DFT results

DFT-PBEsol predicts that a (112̄0)-oriented surface of AcSi₂ (space group #191) has a surface formation energy of 0.81 J m-2.